DFT results

dissociative attachment process e + NHBr → Br⁻ + NH in the gas phase by r2SCAN-D4//ωB97X-D3(BJ) (remark: not checked against measurements) => minimum energy thermochemically required for the reaction at 0 K -1.03 eV
gas-phase dissociative ionization e⁻ + MoCl(OMe) → Mo(OMe)⁺ + Cl + 2 e⁻ by CCSD(T)//ωB97X-D3(BJ) (remark: not checked against measurements) => minimum energy thermochemically required for the reaction at 0 K 11.42 eV